Calculated properties

Task: estimate the HSE06 result for RaPtAsO6 (P312).
Answer: largest magnitude of the magnetisation integrated over one Pt-centred atomic sphere 0.33 μB and largest magnitude of the magnetisation integrated over one O-centred atomic sphere 0.19 μB

Q: What does r2SCAN give for Sr2Ca2Ga3 (C2/m, No. 12)?
A: The lightness (L*) is 81, the CIE a* is -1, the CIE 1976 b* coordinate is 5 and the metric chroma C*ab is 5.

Q: What does r2SCAN give for Ta6VMo5 (Immm, No. 71)?
A: The rigidity modulus is 86.4 GPa, the tensile modulus is 230 GPa, the lateral contraction ratio ν is 0.33, the crystallographic density Dx is 13.5 g/cm³, the bulk modulus is 227 GPa and the universal anisotropic index is 0.30.

Q: What does r²SCAN+U give for RbNi3(CO3)4 (R32, No. 155)?
A: The volume is 10.6 Å³/atom.